Computed values

Q: What does rVV10 give for GePTe3 (R-3) (-3% biaxial strain in the (0001) plane)?
A: The energy relative to the unstrained cell is 12.01 meV/atom and the mean in-plane stress, positive in tension is -2.086 GPa.

Task: estimate the PBEsol result for alpha-cristobalite silica (+1% equibiaxial strain in (100)).
Answer: energy relative to the unstrained cell -0.018 meV/atom and mean in-plane stress, positive in tension 0.362 GPa

Task: estimate the SevenNet-l3i5 (machine-learned potential) result for Ti3C2Ge MAX phase (-1.6% equibiaxial strain in (0001)).
Answer: energy relative to the unstrained cell 7.535 meV/atom and mean in-plane stress, positive in tension -6.263 GPa

Task: estimate the rMS-RPBEl result for titanium diselenide (Pbcn, orthorhombic) (-1.6% equibiaxial strain in (001)).
Answer: energy relative to the unstrained cell 4.316 meV/atom and mean in-plane stress, positive in tension -1.735 GPa